* BaY2Hf4Se12 (space group P-31m, trigonal): r2SCAN+rVV10 rigidity modulus 20 GPa, Young's modulus of elasticity 51 GPa
* Ca3Mg2Ru2Si2 (space group I4/mmm, tetragonal): r2SCAN+rVV10 rigidity modulus 34 GPa, Young's modulus of elasticity 83 GPa
* TiMoAl2Si2 (space group Amm2, orthorhombic): r2SCAN rigidity modulus 104 GPa, Young's modulus of elasticity 253 GPa
* K2TaWO6 (space group Fm-3m, cubic): r2SCAN rigidity modulus 135 GPa, Young's modulus of elasticity 336 GPa
* NdNiGa (space group P4/nmm, tetragonal): r2SCAN rigidity modulus 26.5 GPa, Young's modulus of elasticity 70.7 GPa
* Cd2Al6Te11 (space group C2, monoclinic): r2SCAN+rVV10 rigidity modulus 17 GPa, Young's modulus of elasticity 44 GPa
* Mg7Zn8AlOF31 (space group Cm, monoclinic): r2SCAN+rVV10 rigidity modulus 42 GPa, Young's modulus of elasticity 113 GPa
* ReSi2 (space group I4/mmm, tetragonal): r2SCAN rigidity modulus 134 GPa, Young's modulus of elasticity 340 GPa
* K2ZnZrSeS3 (space group Cm, monoclinic): r2SCAN rigidity modulus 24 GPa, Young's modulus of elasticity 60 GPa
* MgHf16Ni31Al16 (space group I-43m, cubic): r2SCAN rigidity modulus 46 GPa, Young's modulus of elasticity 127 GPa
* Ag3Ti2S6 (space group R-3, rhombohedral): r2SCAN+rVV10 rigidity modulus 10 GPa, Young's modulus of elasticity 29 GPa
* Ni8Cu6Sb5 (space group I-4, tetragonal): r2SCAN rigidity modulus 42 GPa, Young's modulus of elasticity 116 GPa
* Mo2Sb2O11 (space group P-1, triclinic): r2SCAN rigidity modulus 69 GPa, Young's modulus of elasticity 161 GPa
* Zr2ZnGa5 (space group I-4m2): r2SCAN rigidity modulus 75 GPa, Young's modulus of elasticity 183 GPa
* PdTe2 (space group Pnnm, orthorhombic): r2SCAN rigidity modulus 17 GPa, Young's modulus of elasticity 47 GPa
* AcNiIrGa2 (space group P4/nmm): LDA rigidity modulus 46 GPa, Young's modulus of elasticity 123 GPa
* PtSnTe (space group Pca2_1, orthorhombic): r2SCAN+rVV10 rigidity modulus 62 GPa, Young's modulus of elasticity 157 GPa
* BeHfO3 (space group Pnma, orthorhombic): r2SCAN rigidity modulus 120 GPa, Young's modulus of elasticity 301 GPa
* PbNiV2O8 (space group C2/m, monoclinic): r2SCAN+U rigidity modulus 46 GPa, Young's modulus of elasticity 117 GPa
* Cu2GaAlSe2S2 (space group C2, monoclinic): r2SCAN+rVV10 rigidity modulus 35 GPa, Young's modulus of elasticity 91 GPa
* Na2Li8Cu19 (space group P-3m1, trigonal): r2SCAN+rVV10 rigidity modulus 34 GPa, Young's modulus of elasticity 87 GPa
* TbNiP (space group P63/mmc): r2SCAN rigidity modulus 67 GPa, Young's modulus of elasticity 172 GPa
* NiRhAl2 (space group P4/mmm, tetragonal): r2SCAN+rVV10 rigidity modulus 92 GPa, Young's modulus of elasticity 240 GPa
* Na3Cd14RhTe16 (space group C2): r2SCAN+rVV10 rigidity modulus 12 GPa, Young's modulus of elasticity 33 GPa